Calculated properties

At the r²SCAN level, Li4Nb4SO7 (space group Cm, monoclinic) shows a mean distance from O to its 6 nearest neighbours of 2.162 Å and a mean distance from S to its 6 nearest neighbours of 2.411 Å.